Computed values

r2SCAN gives the (110) surface of RuZn4 [I4/m] (4.4 Å film) a mean distance to the nearest neighbour of 2.528 Å, a distance between the film's outermost nuclei of 3.177 Å and a shortest distance between two atoms of 2.488 Å. r2SCAN gives the (110) surface of Ra₂SrPtO₆ [Fm3̄m] (6.1 Å slab) a mean distance to the nearest neighbour of 2.144 Å, a distance between the film's outermost nuclei of 5.029 Å and a shortest distance between two atoms of 1.875 Å. HSE06 gives the (010) surface of Cd₂OS [Cm] (5.8 Å slab) a mean distance to the nearest neighbour of 2.209 Å, a distance between the film's outermost nuclei of 4.453 Å and a shortest distance between two atoms of 2.066 Å. HSE06+D3 gives a 2D slab of InClBr₂ [P1] (2 layers thick) a mean distance to the nearest neighbour of 2.612 Å, a height between the outermost atoms of 9.676 Å and a mean spacing of the layers of 6.510 Å.